Computed values

| formula | symmetry | case | functional | remark | substitution energy [eV] |
|---|---|---|---|---|---|
| lautite (CuAsS) | Pnma | Ni_Cu, sublattice concentration 1/8 | GGA-PBE | - | 0.05 |
| Cd1 Cs2 O6 Se2 | R-3m | Zn_Cd, sublattice concentration 1/4 | GGA-PBEsol | - | -0.12 |
| marcasite-type RuAs2 | - | Sn_As, sublattice concentration 1/16 | PET-OMAD-S (machine-learned potential) | - | 0.85 |
| BaGa2H2 | P-3m1 | Si substituting for Ga, 1 in 12 | PET-OMat-S (machine-learned potential) | - | 0.28 |
| V-Co compound V3Co | Pm-3n | Mn_Co, sublattice concentration 1/8 | PET-OMat-S (machine-learned potential) | - | 0.05 |
| Ga2 In2 S3 Se1 | P3m1 | Br_S (site 3 of 3), sublattice concentration 1/12 | r2SCAN+D3(BJ) | doubtful: it includes the strain energy of another functional's geometry | 1.05 |
| Ga5BP6 | P3m1 | S substituting for P (site 3 of 6), 1 in 18 | r²SCAN | - | 0.65 |
| AgCuS | Pnma | Se substituting for S, 1 in 8 | r²SCAN | - | 0.22 |
| TaNbAsP | Imm2 | Sb substituting for As, 1 in 9 | r²SCAN | doubtful: it includes the strain energy of another functional's geometry | 1.77 |
| Si1 Sn1 | Ama2 | Ge_Si (3-fold site), sublattice concentration 1/16 | PET-MAD-S 1.6 (machine-learned potential) | - | -0.30 |
| RbMgBO3 | P63/mmc | Zn substituting for B, 1 in 6 | r²SCAN | - | 5.00 |
| BaGe | Cmcm | Cs substituting for Ba, 1 in 16 | LDA | - | 1.26 |
| As1 Ga4 P3 | R-3m | Si_As, sublattice concentration 1/4 | GGA-PBE | - | 0.92 |
| ordered Sc0.25In0.75N | #221 | mercury incorporated on the scandium sublattice, 1 in 4 | GGA-PBEsol | - | 7.00 |
| W-Mo-Al compound WMoAl10 | P312 | Si_Al (site 4 of 5), sublattice concentration 1/30 | PET-MAD-S 1.6 (machine-learned potential) | - | 0.49 |
| Al4 As3 P1 | P-43m | Sn_Al, sublattice concentration 1/16 | revPBE+D3(BJ) | doubtful | 1.88 |
| Al3 As2 Ga3 Sb4 | P1 | Sn_Al (next to 2 As and 2 Sb), sublattice concentration 1/6 | vdW-DF | doubtful: it includes the strain energy of another functional's geometry | 1.10 |
| Mo2 S3 Se1 | P-6m2 | Re_Mo (site 1 of 3), sublattice concentration 1/12 | GGA-PBEsol | doubtful: it includes the strain energy of another functional's geometry | 1.55 |
| sinoite (Si2N2O) | - | P_O, sublattice concentration 1/6 | GGA-PBE | doubtful: it includes the strain energy of another functional's geometry | 6.26 |
| 2H-SiC | P63mc | B_C, sublattice concentration 1/18 | r²SCAN | - | 2.57 |
| tantalum silicide (TaSi2) | P3112 | Sb_Si, sublattice concentration 1/18 | r²SCAN | doubtful: it includes the strain energy of another functional's geometry | 1.87 |
| S1 Se5 Sn2 Zr1 | P3m1 | In_Sn (site 2 of 2), sublattice concentration 1/8 | PET-OMat-S+D3(BJ) (machine-learned potential) | - | 0.42 |
| A15 Nb3Ga | - | Si_Ga, sublattice concentration 1/8 | GGA-PBE | - | -0.71 |
| MoRh | R-3m | Pt substituting for Rh, under -1% of biaxial strain in the (0001) plane ({111} on the underlying cubic axes), 1 in 16 | r2SCAN+rVV10 | - | -0.28 |
| calcium chloride (CaCl2) | R-3m | Se_Cl, sublattice concentration 1/32 | r2SCAN+rVV10 | doubtful: it includes the strain energy of another functional's geometry | 3.75 |
| titanium tantalum silicide (TiTaSi4) | C2 | As_Si (site 1 of 4), sublattice concentration 1/20 | SevenNet-l3i5 (machine-learned potential) | - | 0.40 |
| C1 Si5 | P3m1 | N_C, sublattice concentration 1/4 | PET-OMAD-S (machine-learned potential) | - | -0.90 |
| rock-salt NaBr | Fm-3m | Li substituting for Na, 1 in 16 | PET-OMat-S+D3(BJ) (machine-learned potential) | - | 0.19 |
| barium platinum silicide (BaPtSi) | P213 | Fe_Pt, sublattice concentration 1/8 | MACE-MPA-0 (machine-learned potential) | - | 2.48 |
| tin zinc selenide (SnZnSe2) | R3m | Bi_Se (next to 3 Sn), sublattice concentration 1/14 | PBEsol+D3(BJ) | doubtful: it includes the strain energy of another functional's geometry | 0.88 |
| zinc oxide (ZnO) | P42/mnm | P_O, sublattice concentration 1/16 | PBEsol+D3(BJ) | doubtful: it includes the strain energy of another functional's geometry | 4.88 |
| TiMoCN | P3m1 | V substituting for Mo, 1 in 9 | GGA-PBEsol | - | -0.74 |